Computed values

Crystal, Space group, Case, Functional, Solution energy of O on the N site [eV], Heat of solution of oxygen on the nitrogen sublattice at the solubility limit [eV], Misfit volume of substitutional oxygen on the nitrogen sublattice [Å^3]
Ta2GaN, "P6_3/mmc, hexagonal", dilute O solute, r2SCAN meta-GGA, -2.80, 1.31, 0.2
ordered Hf0.5Ti0.5N, "P4/mmm, tetragonal", dilute O solute, r2SCAN meta-GGA, -4.59, 0.66, 1.3
W2N3, Cm, dilute O solute, r2SCAN meta-GGA, -2.71, 0.40, 0.4